wurtzite ZnS with Ca on 41.7% of the cation sites, stress-free, one quasi-random Zn28Ca20S48 cell, single domain by r²SCAN+rVV10 (remark: not checked against measurements) -> piezoelectric constant d33,f of a clamped film (along c) 19.71 pm/V
wurtzite-type Zn0.67Mg0.33O containing Sc at 8.33% of cation sites and charge-balancing cation vacancies at 4.17% of cation sites, single-domain, fully relaxed Zn26Mg16Sc4O48 supercell, one special quasi-random structure by r²SCAN+rVV10 (remark: this method missed its lab check; functionals disagree widely) -> piezoelectric constant d33,f of a clamped film (along c) 26.32 pm/V